{"formula": "am-InGaZnO₄", "case": "O atom (neighbours Ga at 1.85 Å (which has 4 O), Zn at 2.07 Å (4 O), In at 2.12 Å (4 O), Zn at 2.38 Å (5 O); 2.14 Å from the defect) at an O vacancy (charge +1; the missing O was bonded to 2 In, 1 Ga and 1 Zn; nearest metals In at 2.1 Å, In at 2.2 Å, Ga at 2.4 Å, Zn at 2.5 Å and In at 3.2 Å)", "xc": "LAK on r2SCAN geometries", "remark": "not checked against measurements; a learned potential made the glass; this form is never the stable one in HSE06", "Fermi contact coupling A_iso of ¹⁷O [MHz]": -67.1, "¹⁷O hyperfine tensor eigenvalue closest to zero [MHz]": -54.7, "¹⁷O HFC tensor principal value of intermediate magnitude [MHz]": -54.8, "¹⁷O hyperfine tensor eigenvalue of greatest magnitude [MHz]": -91.8}